Task: estimate the transition-state theory on optB88-vdW//r2SCAN+rVV10 result for the reaction RuO2(OH)(μ-O)* + H2 → RuHO2(μ-O)* + H2O on methylated amorphous SiO2 (a model of SiOCH), with 2.8 Si-CH3 and 1.4 OH per nm², carrying the product of C-H* + RuO4 → C-(RuO4·H)* (1.45 nm² supercell, gas pressure 10 Pa) (remark: not checked against measurements; one patch of a glass that a learned potential made; the slab may have a lower form; with estimated vibrations).
Answer: log10 of the net rate per site in s⁻¹, ignoring competing reactions (150 °C) -13.7, log10 of the net rate per site in s⁻¹, ignoring competing reactions (250 °C) -10.6, log10 of the net rate per site in s⁻¹, ignoring competing reactions (350 °C) -8.5 and log10 of the net rate per site in s⁻¹, ignoring competing reactions (450 °C) -6.9